Relaxed structures from a DFT study of a free-standing (110) film of 6 cation layers cut from tetragonal (P42/nmc) Hf0.5Zr0.5O2; indexed on a 3.6 × 3.6 × 5.2 Å cell, Hf and Zr in alternate planes, with 1 NH3 taken up on each face per 26 Å² cell

They can include metastable forms, forms that only their symmetry keeps from distorting, and reference structures, such as a clean host or a free molecule. Many lattices were held, and may come from another functional. Learned potentials proposed many of the starting structures, and made any amorphous part.

A film (6 H, 6 Hf, 2 N, 24 O and 6 Zr atoms), relaxed in r2SCAN+rVV10:
44
Lattice="5.0625 0 0 0 5.1806 0 0 0 31.3" pbc="T T F"
H 1.967 3.875 7.003
H 0.334 4.981 7.336
H 3.014 2.992 7.836
O 4.88 4.296 7.766
O 4.439 1.617 7.989
N 2.244 3.658 7.957
Zr 3.451 0.186 8.945
Hf 0.551 2.789 9.092
O 1.996 1.417 9.607
O 4.088 3.807 10.21
O 4.442 1.211 10.587
O 1.459 3.646 10.866
Hf 2.93 2.333 11.459
Zr 0.145 4.876 11.851
O 1.683 1.007 12.341
O 3.662 3.764 12.824
O 4.069 1.237 13.181
O 1.011 4.007 13.584
Zr 2.532 0.147 14.136
Hf 4.774 2.732 14.495
O 1.222 1.424 15.063
O 3.305 3.847 15.453
O 3.634 1.247 15.795
O 0.699 3.703 16.189
Hf 2.109 2.326 16.787
Zr 4.476 4.95 17.112
O 0.566 1.407 17.787
O 3.135 3.634 18.043
O 3.127 1.059 18.39
O 0.499 4.051 18.847
Hf 4.435 2.375 19.384
Zr 2.053 5.002 19.74
O 0.826 1.4 20.468
O 3.445 3.749 20.605
O 3.38 1.237 20.982
O 1.09 4.127 21.602
Zr 4.888 0.427 22.175
Hf 2.45 2.712 22.206
O 1.262 1.414 23.127
N 3.29 4.395 23.36
O 3.903 1.881 23.472
H 2.623 5.161 23.501
H 4.651 2.324 23.879
H 3.599 4.15 24.297

A film (6 H, 6 Hf, 2 N, 24 O and 6 Zr atoms), relaxed in r2SCAN+rVV10:
44
Lattice="5.0625 0 0 0 5.1806 0 0 0 31.7" pbc="T T F"
H 0.988 0.108 6.98
H 2.06 4.149 7.433
N 1.334 4.766 7.777
O 3.899 0.265 8.247
H 0.013 1.486 8.319
O 0.731 2.129 8.565
Hf 4.884 3.97 9.14
Zr 2.37 0.932 9.369
O 3.326 2.738 9.645
O 1.226 4.563 10.477
O 3.789 5.012 10.779
O 1.587 1.77 11.269
Hf 2.706 3.425 11.662
Zr 0.214 0.533 12.122
O 4.126 2.221 12.44
O 1.299 4.094 13.082
O 3.784 4.565 13.369
O 0.945 1.324 13.954
Hf 4.858 3.001 14.314
Zr 2.336 0.066 14.754
O 3.49 1.743 15.119
O 1.249 3.641 15.713
O 3.827 4.106 15.987
O 1.601 0.854 16.611
Hf 2.739 2.535 16.956
Zr 0.211 4.781 17.395
O 4.106 1.274 17.777
O 1.28 3.183 18.332
O 3.765 3.652 18.617
O 0.926 0.379 19.289
Hf 4.859 2.073 19.587
Zr 2.368 4.364 20.048
O 3.503 0.827 20.457
O 1.294 2.738 20.923
O 3.857 3.183 21.222
O 1.754 5.052 22.081
Hf 2.705 1.673 22.324
Zr 0.194 3.809 22.584
O 4.3 0.495 23.15
H 5.028 1.127 23.394
O 1.158 2.32 23.458
N 3.689 3.005 23.917
H 2.98 3.645 24.254
H 4.014 2.477 24.72

A film (6 H, 6 Hf, 2 N, 24 O and 6 Zr atoms), relaxed in r2SCAN+rVV10:
44
Lattice="5.0625 0 0 0 5.1806 0 0 0 31.2" pbc="T T F"
H 1.4 0.638 6.994
H 2.49 2.334 7.363
O 1.773 2.822 7.774
H 0.49 4.766 7.804
N 1.157 0.354 7.941
O 4.233 3.296 8.017
Zr 2.81 4.291 8.959
Hf 0.307 2.062 9.1
O 4.011 0.6 9.62
O 1.301 3.603 10.233
O 3.827 3.288 10.614
O 1.217 1.131 10.818
Zr 4.929 4.864 11.474
Hf 2.338 2.505 11.863
O 3.644 0.981 12.397
O 1.249 4.015 12.831
O 3.792 3.71 13.177
O 1.332 1.51 13.487
Zr 2.738 0.091 14.142
Hf 0.178 2.872 14.461
O 3.656 1.668 15.107
O 1.452 4.215 15.43
O 3.988 4.169 15.767
O 1.052 1.76 16.139
Hf 2.731 2.817 16.77
Zr 0.192 0.14 17.034
O 3.525 1.156 17.697
O 1.439 3.928 18
O 3.956 3.818 18.368
O 1.022 1.235 18.779
Zr 2.674 0.037 19.345
Hf 0.087 2.778 19.721
O 3.724 1.45 20.417
O 1.226 4.291 20.575
O 3.742 4.069 20.962
O 1.02 1.861 21.549
Zr 4.73 0.398 22.116
Hf 2.239 3.345 22.197
O 0.784 4.309 23.163
N 3.824 2.121 23.265
H 4.504 2.876 23.418
O 3.216 4.803 23.411
H 2.497 0.092 23.84
H 3.56 1.836 24.206
